ordered InAs0.4Sb0.6 (#8), substitutional tin impurity at the antimony site (site 2 of 3), 1 out of 9
functional: hybrid DFT (HSE06)
substitutional energy: 1.18 eV

Ag1 Ga3 Sr2 (#69), substitutional silicon impurity at the gallium site (site 1 of 2), 1 out of 18
functional: DFT (r2SCAN)
substitutional energy: -0.09 eV

Ge-III, substitutional chromium impurity (site 1 of 2), 1 out of 48
functional: DFT (PBEsol)
substitutional energy: 2.27 eV

Sb2 Sn1 Te4 (#166), substitutional lutetium impurity at the antimony site, 1 out of 8
functional: hybrid DFT (HSE06)
remark: doubtful: it includes the strain energy of another functional's geometry
substitutional energy: -3.53 eV

C1 La1 Zn1 (#12), substitutional copper impurity at the zinc site, 1 out of 8
functional: SevenNet-0 (machine-learned potential)
substitutional energy: 0.26 eV

Al3 As6 In4 Sb1 (#8), substitutional lead impurity at the indium site (site 1 of 4), 1 out of 12
functional: r²SCAN+rVV10
remark: doubtful: it includes the strain energy of another functional's geometry
substitutional energy: 1.54 eV

Ni1 S4 V2 (#2), substitutional titanium impurity at the vanadium site, 1 out of 10
functional: PET-OMat-S (machine-learned potential)
substitutional energy: -0.94 eV

B1 Cu1 Se2 (#12), substitutional bismuth impurity at the selenium site (4-fold site), 1 out of 16
functional: hybrid DFT (HSE06)
remark: doubtful: it includes the strain energy of another functional's geometry
substitutional energy: 1.89 eV

Co2 Hf1 Si2 (#139), substitutional platinum impurity at the cobalt site, 1 out of 10
functional: DFT (r2SCAN)
substitutional energy: -0.20 eV

A15 V3Ge, substitutional niobium impurity at the germanium site, 1 out of 8
functional: DFT (r2SCAN)
substitutional energy: 1.69 eV

L12 Pt3Ag (Pm-3m), Mo substituting for Pt, 1 in 24
functional: optB88-vdW
remark: doubtful: it includes the strain energy of another functional's geometry
substitutional energy: -0.29 eV

As1 Fe1 K1 (#129), substitutional cobalt impurity at the iron site, 1 out of 8
functional: DFT (PBEsol)
substitutional energy: -0.39 eV

K2 N2 O5 (#1), substitutional selenium impurity at the oxygen site (site 2 of 5), 1 out of 20
functional: r²SCAN+D4
substitutional energy: 2.35 eV

Sr2Cu3O5 (Cmmm), In substituting for Cu (site 1 of 2), 1 in 12
functional: DFT (r2SCAN)
substitutional energy: -0.84 eV

Al8 C3 N4 (#166), substitutional boron impurity at the carbon site (6-fold site), 1 out of 9
functional: hybrid DFT (HSE06)
substitutional energy: -0.38 eV

C54 RuAl2, substitutional indium impurity at the ruthenium site, 1 out of 8
functional: DFT (PBEsol)
substitutional energy: 4.79 eV

Cr3 Ga2 Mn1 (#99), substitutional germanium impurity at the gallium site (next to 6 Cr, 4 Ga and 4 Mn), 1 out of 8
functional: DFT (LDA)
remark: doubtful: it includes the strain energy of another functional's geometry
substitutional energy: 0.12 eV

ordered Ta0.75Nb0.25W2 (#156), substitutional manganese impurity at the tantalum site (next to 3 Nb and 5 W), 1 out of 12
functional: DFT (PBEsol)
substitutional energy: 0.59 eV

Nb3 Te4 (#176), substitutional gold impurity at the niobium site, 1 out of 12
functional: DFT (r2SCAN)
substitutional energy: 1.75 eV

C2 In1 Nb4 Ni1 (#187), substitutional platinum impurity at the nickel site, 1 out of 4
functional: hybrid DFT (HSE06)
substitutional energy: -1.36 eV

Cd6S4SeTe (R3), Hg substituting for Cd (next to 3 S and 1 Se), 1 in 12
functional: DFT (LDA)
remark: doubtful: it includes the strain energy of another functional's geometry
substitutional energy: 0.83 eV

Nb3Ir (Pm-3n), Pb substituting for Nb, 1 in 24
functional: DFT (r2SCAN)
substitutional energy: 1.80 eV

ordered In0.375Ga0.5Al0.125Sb (#6), substitutional germanium impurity at the antimony site (site 1 of 8), 1 out of 16
functional: PET-MAD-S 1.6 (machine-learned potential)
substitutional energy: 0.56 eV

1T-VSe2 (P-3m1), Zr substituting for V, 1 in 9
functional: BEEF-vdW
remark: not the ground state; doubtful
substitutional energy: -1.29 eV

Ag2 Fe1 Pd9 (#123), substitutional indium impurity at the silver site, 1 out of 4
functional: r²SCAN+rVV10
remark: doubtful: it includes the strain energy of another functional's geometry
substitutional energy: -1.73 eV

Au3 V1 (#139), substitutional nickel impurity at the gold site (site 1 of 2), 1 out of 24
functional: BEEF-vdW
remark: doubtful: it includes the strain energy of another functional's geometry
substitutional energy: 0.29 eV

La2BiO2 (I4/mmm), Sc substituting for La, 1 in 10
functional: DFT (PBEsol)
substitutional energy: 0.53 eV

Cd1 Ge2 Y2 (#127), substitutional tin impurity at the germanium site, 1 out of 12
functional: DFT (PBEsol)
substitutional energy: 0.54 eV

Ge2 Ni1 Pd1 Pt2 (#156), substitutional iridium impurity at the platinum site (next to 4 Ge, 3 Pd and 3 Pt), 1 out of 12
functional: MACE-MPA-0 (machine-learned potential)
substitutional energy: 0.58 eV

C15 TiCo2 (#227), substitutional aluminum impurity at the titanium site, 1 out of 8
functional: hybrid DFT (HSE06)
substitutional energy: -0.12 eV

cubic BaNbO3, substitutional chlorine impurity at the oxygen site, 1 out of 24
functional: DFT (LDA)
remark: doubtful: it includes the strain energy of another functional's geometry
substitutional energy: 4.87 eV

Sb2AsS2 (C2/m), Ta substituting for Sb (5-fold site), 1 in 12
functional: vdW-DF2
remark: doubtful: it includes the strain energy of another functional's geometry
substitutional energy: -1.55 eV